oxygen-vacancy–nitrogen complex near the interface of an amorphous ZrO2 film on amorphous Al2O3, in the amorphous Al2O3, 0.1 Å away from interface 1 by hybrid DFT (HSE06) (remark: one site in one model; a metastable level; this method missed its lab check) -> E(+1/0) − EV, with EV of amorphous ZrO2 2.90 eV